Calculated properties

crystal	symmetry	functional	E_f [eV/atom]
Cs5Am2S4ICl8	Immm	r2SCAN+rVV10	-1.9
Tl2HAsO4	P1	r²SCAN	-1.2